trigonal U₄ReOsAl₆ in P3̄m1, under uniaxial strain of +3% in the [0001] direction | MS-B86bl | magnetic moment 0.73 μB/atom
Ba2CoPO6 in Fm-3m, on the lattice of Sr2CoPO6 | MS-B86bl | magnetic moment 0.40 μB/atom
hexagonal H₄FeNBr₃ in P6₃ | PBEsol | magnetic moment 0.44 μB/atom
TiNbCo4 in P4122 | r2SCAN (remark: doubtful) | magnetic moment 0.88 μB/atom
Ca4CoSe5 in R-3m | PBEsol | magnetic moment 0.10 μB/atom
rhombohedral VHg in R3̄m | AM05 (remark: not the ground state) | magnetic moment 0.26 μB/atom
Fe6InGe in P4/mmm, on the lattice of Fe6AlGe | r²SCAN+rVV10 | magnetic moment 1.83 μB/atom
tetragonal Hf₂CrRh in P4/mmm | LDA (VWN) | magnetic moment 0.00 μB/atom